Calculated properties

We ran r²SCAN+rVV10 on CsCuS6 (space group P-1, no. 2) and found that its elastic tensor component C45 is -0.4 GPa, its elastic tensor component C46 is 0.0 GPa and its elastic tensor component C56 is -0.2 GPa.

When beta-sodium bisulfate is calculated with r²SCAN, the electron DOS mass m_de is 0.55 m_e, the CB effective density of states at 300 K is 1e+19 cm^-3, the energy separation to the next conduction band is 1.63 eV, the hole effective mass is 19 m_e, the hole DOS effective mass is 23 m_e and the effective density of states at the valence band edge at 300 K is 2.7e+21 cm^-3.

In experiments on AgTe (orthorhombic, Pnma), the band gap is 0.73 eV. When AgTe (space group C2/m) is calculated with HSE, the computed band gap E_g is 0.00 eV.

We ran r²SCAN shifted to the HSE06 gap on NaClO2 (space group C2/c, no. 15) and found that its direct optical absorption onset E_onset at 1 μm⁻¹ is 4.72 eV, its computed optical absorption onset relative to E_g is 0.42 eV, its direct optical absorption onset E_onset at 10 μm⁻¹ is 5.57 eV, its absorption coefficient at 589 nm from direct transitions is 0.00 per μm and its ideal solar cell efficiency for a 0.5 μm thick absorber with direct absorption only is 0.0 %.

We ran r²SCAN on Y7S (space group Cmcm, no. 63) and found that its average Bader volume of Y is 29.7 Å^3 and its average Bader volume of S is 27.7 Å^3.

We ran r²SCAN+rVV10 on BaGdAgSe2S (space group Cmcm, no. 63) and found that its formation enthalpy is -1.85 eV per atom.

We ran r²SCAN+rVV10 on C16H12N4O2S (space group P-1) and found that its 2p orbital population per C atom (occupied states) is 2.7, its occupied C 2p band centre relative to the VBM is -5.66 eV, its 1s orbital population per H atom (occupied states) is 0.7, its occupied H 1s band centre relative to the VBM is -6.28 eV, its 2p orbital population per O atom (occupied states) is 4.4 and its occupied O 2p band centre relative to the VBM is -4.36 eV.

When Rb6SnCl8 (space group R-3, no. 148) is calculated with r²SCAN+rVV10, the average Bader volume of Rb is 27.3 Å^3, the average Bader volume of Sn is 21.9 Å^3 and the average Bader volume of Cl is 35.4 Å^3.

We ran HSE on Cs2ThBr2Cl4 (space group C2/m, no. 12) and found that its computed lowest direct bandgap is 5.81 eV, its computed energy gap including spin-orbit interaction is 5.71 eV and its computed E_g^dir (with SOC) is 5.71 eV.

We ran r²SCAN+rVV10 on CsRbCu2Se2 (space group P21/m) and found that its electron effective mass along b is 0.16 m_e, its conduction-band effective mass at 5° from the c axis is 1.1 m_e and its conduction-band effective mass 5° off the bc-plane normal is 1.3 m_e.

When Sc2ZnSi2 (space group C2/m, no. 12) is calculated with r²SCAN, the Sc 3d partial density of states at the Fermi level per eV per Sc atom is 0.85, the Zn 3d partial density of states at the Fermi level per eV per Zn atom is 0.019 and the Si 3p partial density of states at the Fermi level per eV per Si atom is 0.20.

We ran r²SCAN on CaIn2ZrO6 (space group R3, no. 146) and found that its average Bader volume of Ca is 11.7 Å^3, its average Bader volume of In is 12.2 Å^3, its average Bader volume of Zr is 10.4 Å^3 and its average Bader volume of O is 14.2 Å^3.

We ran r²SCAN on Co10B3Sb (space group Fm-3m, no. 225) and found that its DOS at E_F with SOC is 0.59 per eV per atom.

When PbCu2TeO6 (space group P1, no. 1) is calculated with r²SCAN, the computed band gap E_g is 0.82 eV.

When Y2ScRh5Si2 (space group P4/mbm, no. 127) is calculated with r²SCAN, the density of states at the Fermi level is 0.28 per eV per atom.

When Ca4Ga2Ge5 (space group P2/m, no. 10) is calculated with r²SCAN, the volume-normalized absorption cross section of a small nanosphere in water (400–700 nm) is 13 μm²/μm³ and the volume-normalized absorption cross section of a small nanosphere in water (700–1350 nm) is 8.6 μm²/μm³.

When Mn2RhS6 (space group C2/m, no. 12) is calculated with r²SCAN+rVV10, the ρ × λ (worst axis) is 104 ×10⁻¹⁶ Ω m² and the current spin polarization is 63 %.

When TaMn2Pd8 (space group C2/m, no. 12) is calculated with r²SCAN, the formation enthalpy is -0.42 eV per atom.

When Tm5Mg24 (space group I-43m, no. 217) is calculated with r²SCAN (remark: metallic, and in good metals electrons carry most of the heat), the bulk/shear modulus ratio is 1.77, the P-wave velocity V_P is 4.69 km s⁻¹, the transverse acoustic velocity is 2.66 km s⁻¹, the average speed of sound is 2.96 km s⁻¹, the θ_Debye is 306 K and the minimal lattice thermal conductivity (k_min) is 0.67 W m-1 K-1.

We ran r²SCAN on Mg3HfZr2N6 (space group C2/m, no. 12) and found that its electron DOS mass m_de is 0.90 m_e, its CB effective density of states at 300 K is 2.1e+19 cm^-3, its energy separation to the next conduction band is 1.05 eV, its hole effective mass is 0.90 m_e, its hole DOS effective mass is 2.3 m_e and its effective density of states at the valence band edge at 300 K is 8.6e+19 cm^-3.

When calcium pyrotantalate (space group C2/m, no. 12) is calculated with r²SCAN, the average Bader volume of Ca is 12.2 Å^3, the average Bader volume of Ta is 11.0 Å^3 and the average Bader volume of O is 18.5 Å^3.

We ran r²SCAN on Zr2MnRh (space group P4/mmm) and found that its spectral width of the hyperbolic regime is 0.00 eV and its average imaginary part of the interband relative permittivity (800–2500 nm) is 34.

We ran r²SCAN on Pd6GaAl2 (space group P42/mnm) and found that its spectral width of the hyperbolic regime is 0.00 eV and its average imaginary part of the interband relative permittivity (800–2500 nm) is 38.

We ran r²SCAN shifted to the HSE06 gap on Ba2LaRuO6 (space group C2/m, no. 12) and found that its computed optical absorption onset relative to E_g is 0.60 eV, its direct optical absorption onset E_onset at 10 μm⁻¹ is 3.09 eV, its absorption coefficient at 589 nm from direct transitions is 0.00 per μm and its ideal solar cell efficiency for a 0.5 μm thick absorber with direct absorption only is 4.4 %.